reaction SiI2OCH(CH2N(CH3)2)(CH3)* → SiIOCH(CH2N(CH3)2)(CH3)* + I* on Ni/Si-terminated NiSi(010) (axes b < a < c) by r²SCAN+rVV10//rev-vdW-DF2 (remark: the same calculation in rev-vdW-DF2 missed its lab check; the surface itself rearranges) => activation barrier from the adsorbed reactant 0.15 eV
N2O* dissociation to NO* + N* on O/Ir(111) with 9.7 O atoms/nm², A = 1.03 nm² by RPBE//rev-vdW-DF2 (remark: the layer rearranges into a higher form than its reference, and a lower one may exist; the search may have missed a lower arrangement of the layer; the reactant is unbound in this method, so this means little) => activation barrier from the adsorbed reactant 1.83 eV
surface reaction cyclo[CH(CH3)CH2CH2CH2CH2](ads) → cyclo[C(CH3)CH2CH2CH2CH2](ads) + H(ads) on HfN(100) with mixed Hf/N termination by rev-vdW-DF2 (remark: this method missed its lab check) => activation barrier from the adsorbed reactant 1.49 eV, energy of the transition state relative to the gas-phase reactant 0.92 eV
CH3CH2OH* dissociation to CH2CH2OH* + H* on O/Mo(110) with 10.7 O atoms/nm², A = 1.12 nm² by RPBE//rev-vdW-DF2 (remark: the layer has a lower arrangement that the search missed; the layer rearranges into a higher form than its reference, and a lower one may exist) => activation barrier from the adsorbed reactant 1.32 eV, energy of the transition state less that on the clean surface, both relative to the gas 0.31 eV
surface reaction HCOOH_ads → COOH_ads + H_ads on single-crystal Rh(100) by r²SCAN+rVV10//rev-vdW-DF2 (remark: the same calculation in rev-vdW-DF2 missed its lab check) => activation barrier from the adsorbed reactant 0.07 eV, energy of the transition state relative to the gas-phase reactant -0.90 eV
dissociation of adsorbed Si2H6 into adsorbed SiH3SiH2 and H on the F-covered, Si-terminated NbSi2(10-12) surface (16.3 F nm⁻²), A = 1.53 nm² by RPBE//rev-vdW-DF2 (remark: the surface itself rearranges; it may split as it lands; the layer has a lower arrangement that the search missed; the layer rearranges into a higher form than its reference, and a lower one may exist; may include a further rebuilding of the surface; the reactant is unbound in this method, so this means little) => activation barrier from the adsorbed reactant 1.87 eV
reaction Ru(C2H5)Cp(CO)2* → RuCp(CO)2* + C2H5* on Ru(10-11) by rev-vdW-DF2 (remark: this method missed its lab check) => activation barrier from the adsorbed reactant 0.97 eV
decomposition of surface-bound SiFN(CH3)2 to surface-bound N(CH3)2 and SiF on silicon-terminated Mo5Si3(110) by rev-vdW-DF2 (remark: this method missed its lab check) => activation barrier from the adsorbed reactant 0.98 eV
reaction Co(iPr-amd)2* → Co(CH3CH(CH2)NC(CH3)NCH(CH3)CH3)(iPr-amd)* + H* on Co/Si-terminated CoSi(100) precovered with 5.1 Cl per nm², 1.56 nm² cell, iPr-amd: N,N'-diisopropylacetamidinate by RPBE//rev-vdW-DF2 (remark: includes a transfer of charge that depends on the cell, and is probably overstated; the surface itself rearranges; the layer rearranges into a higher form than its reference, and a lower one may exist; may be bound too weakly, as this method favours another spin) => activation barrier from the adsorbed reactant 5.56 eV
Al(CH3CH(CH2)CH3)(Cp)* → Al(Cp)* + CH3CH(CH2)CH3* at the Al-terminated NiAl(100) surface by rev-vdW-DF2 (remark: this method missed its lab check; an adsorbate's ring lies on the surface, and has nearly left its metal) => activation barrier from the adsorbed reactant 0.59 eV
the reaction Si2H6* → 2 SiH3* on Si-terminated PtSi(011) (axes b < a < c) precovered with 15.8 Si per nm², 1.58 nm² cell by optB88-vdW//rev-vdW-DF2 (remark: the same calculation in rev-vdW-DF2 missed its lab check on clean surfaces' barriers; the search may have missed a lower arrangement of the layer) => activation barrier from the adsorbed reactant 1.04 eV, energy of the transition state relative to the gas-phase reactant 0.54 eV, energy of the transition state less that on the clean surface, both relative to the gas 0.34 eV
dissociation of adsorbed WCl5 into adsorbed WCl4 and Cl on I-covered, Si-terminated tetragonal WSi2(112) (5.6 I nm⁻²), A = 1.24 nm² by optB88-vdW//rev-vdW-DF2 (remark: the same calculation in rev-vdW-DF2 missed its lab check on clean surfaces' barriers; the surface itself rearranges; the layer rearranges into a higher form than its reference, and a lower one may exist; the layer has a lower arrangement that the search missed; may include a further rebuilding of the surface) => activation barrier from the adsorbed reactant 0.26 eV
reaction HiPr-amd* → iPr-amd* + H* on Al-terminated Ni2Al3(10-11), HiPr-amd: N,N'-diisopropylacetamidine, iPr-amd: N,N'-diisopropylacetamidinate by rev-vdW-DF2 (remark: this method missed its lab check) => activation barrier from the adsorbed reactant 1.01 eV, energy of the transition state relative to the gas-phase reactant -1.28 eV
reaction Al(CH3)F2* → Al(CH3)F* + F* on Al-terminated D023-ZrAl3(110) by RPBE//rev-vdW-DF2 => activation barrier from the adsorbed reactant 0.39 eV, energy of the transition state relative to the gas-phase reactant -0.97 eV
the reaction CHCHCCC* → CHCHC* + C2* on Al/Cu-terminated η2-CuAl(001) (axes b < c < a) by RPBE//rev-vdW-DF2 (remark: the surface itself rearranges) => activation barrier from the adsorbed reactant 1.82 eV
surface dissociation step SiFI2* + * → SiI2* + F* on Si/Ti-terminated Ti5Si3(0001) by optB88-vdW//rev-vdW-DF2 (remark: the same calculation in rev-vdW-DF2 missed its lab check; the program warned about an electronic state; the saddle has no imaginary mode on a rigid slab; the barrier may be too low, as DFT didn't follow the whole path) => activation barrier from the adsorbed reactant 0.65 eV
CH3CCCHCCHCH(a) → CHCHCCHC(a) + CH3C(a), CoSi2(110), Co/Si termination by r²SCAN+rVV10//rev-vdW-DF2 (remark: the same calculation in rev-vdW-DF2 missed its lab check) => activation barrier from the adsorbed reactant 1.11 eV
elementary step Si3H8* → SiH3SiHSiH3* + H* on Mo3Si(110) (Si termination) with CO pre-adsorbed at 3.0 per nm², A = 1.35 nm² by RPBE//rev-vdW-DF2 (remark: it may split as it lands) => activation barrier from the adsorbed reactant 0.53 eV
dissociation step Mo(NH2)(CO)4(ad) → Mo(NH2)(CO)3(ad) + CO(ad) on β-Mo2N(001) with mixed Mo/N termination by rev-vdW-DF2 (remark: this method missed its lab check; a ligand is bound by another atom than usual; the barrier may be far too high, as the path may not begin at the reactant's lowest pose) => activation barrier from the adsorbed reactant 0.48 eV
scission of Mo(C6H6)2* into Mo(C6H6)* and C6H6* on Si-terminated MoSi2 (112) in its tetragonal form, precovered with 6.1 Cl atoms per nm², A = 1.65 nm² by rev-vdW-DF2 (remark: this method missed its lab check on clean surfaces' barriers; the surface itself rearranges; includes a transfer of charge that depends on the cell, and is probably overstated; the barrier may be too high, as the path starts above the reactants' lowest state; the layer rearranges into a higher form than its reference, and a lower one may exist; the search may have missed a lower arrangement of the layer; may include a further rebuilding of the surface; only an estimate, as no saddle converged) => activation barrier from the adsorbed reactant 2.61 eV
reaction Ru(Me-amd)(CO)* → Ru(Me-amd)* + CO* on Al/Ru-terminated RuAl(110), Me-amd: N,N'-dimethylacetamidinate by optB88-vdW//rev-vdW-DF2 (remark: the same calculation in rev-vdW-DF2 missed its lab check) => activation barrier from the adsorbed reactant 0.55 eV
surface Al(CH3)3 splitting into Al(CH3)2 and CH3, all adsorbed, on Al/Sc-terminated Al3Sc(111) precovered with 7.7 Br per nm², A = 1.16 nm² by RPBE//rev-vdW-DF2 (remark: the reactant is unbound in this method, so this means little) => activation barrier from the adsorbed reactant 2.82 eV
reaction Ti(CH3NCH2)(N(CH3)2)Cl2* → Ti(N(CH3)2)Cl2* + CH3NCH2* on Si-terminated C49-TiSi2(021) (axes a < c < b) by RPBE//rev-vdW-DF2 => activation barrier from the adsorbed reactant 0.47 eV
the reaction Al(CH3)2Cl* → Al(CH3)Cl* + CH3* on Al-terminated θ-CuAl2(001) precovered with 2.2 Me-amd per nm², 1.83 nm² cell, Me-amd: N,N'-dimethylacetamidinate by optB88-vdW//rev-vdW-DF2 (remark: the same calculation in rev-vdW-DF2 missed its lab check on clean surfaces' barriers; the layer rearranges into a lower form than its reference; the layer has a lower arrangement that the search missed; the barrier may be too high, as the path starts above the reactants' lowest state; counts from the reactant's rearranged layer; the top may be too high, as its layer is in a higher form than the reactant's) => activation barrier from the adsorbed reactant 1.14 eV